Mg3RhSc4(110) surface (space group No. 123), 11.5 Å thick film by r2SCAN meta-GGA (remark: doubtful: the cells may be in different spin or electronic states, so their differences needn't come from the stated change) -> density of states within about 0.2 eV of the Fermi level 0.790 states/eV per atom, spin polarisation near the Fermi level -1.02 %
Ca2Rh(111) surface (space group No. 225), 11.8 Å thick film by optB86b-vdW -> density of states within about 0.2 eV of the Fermi level 0.875 states/eV per atom
Ca2CuNi3Si2(11-20) surface (space group No. 156), 4.0 Å thick film by HSE12s -> density of states within about 0.2 eV of the Fermi level 0.468 states/eV per atom
CoGe (space group No. 62) by HSE06 hybrid DFT -> density of states within about 0.2 eV of the Fermi level 0.516 states/eV per atom
ScRh2Si2 (space group I4/mmm), (100) surface, 3.9 Å film by HSE06 hybrid DFT -> density of states within about 0.2 eV of the Fermi level 0.410 states/eV per atom
Al2HfTa2, (100) surface slab, slab thickness of about 11 Å, indexed in the ordered cell, Al atoms nearest the surface replaced with Ga by mBEEF -> density of states within about 0.2 eV of the Fermi level 0.872 states/eV per atom
Hf8Sn (space group No. 139) by vdW-DF-C09 -> density of states within about 0.2 eV of the Fermi level 0.990 states/eV per atom
BaGa2IrPt(100) surface (space group No. 129), 8.7 Å thick film by DFT (PBEsol) -> density of states within about 0.2 eV of the Fermi level 0.467 states/eV per atom
Co3Ga4(0001) surface (space group No. 166), 12.8 Å thick film by r2SCAN meta-GGA -> density of states within about 0.2 eV of the Fermi level 0.648 states/eV per atom
Ni3Ge (space group I4/mmm), (100) surface, 5.4 Å film by WC -> density of states within about 0.2 eV of the Fermi level 1.200 states/eV per atom
HfSe6Ta2 (space group No. 12), two-dimensional (2D) nanosheet, 2 ML by optB88-vdW -> density of states within about 0.2 eV of the Fermi level 0.514 states/eV per atom
AgAuZr2 (space group No. 123) by WC -> density of states within about 0.2 eV of the Fermi level 1.120 states/eV per atom, mean Fermi velocity 4.372 10⁵ m/s
ScZrSi (space group P4/nmm), (100) surface, 12.0 Å film by HSE06 hybrid DFT -> density of states within about 0.2 eV of the Fermi level 0.596 states/eV per atom
ZrIrGa2 (space group Cmcm) by r2SCAN+rVV10 -> density of states within about 0.2 eV of the Fermi level 0.377 states/eV per atom
Cu2NiPd3 (space group No. 123) by HISS -> density of states within about 0.2 eV of the Fermi level 0.257 states/eV per atom, spin polarisation near the Fermi level -35.70 %, largest spin moment on one atom 1.022 μB
CrV3 (space group No. 123) by r2SCAN meta-GGA -> density of states within about 0.2 eV of the Fermi level 1.410 states/eV per atom, mean Fermi velocity 3.678 10⁵ m/s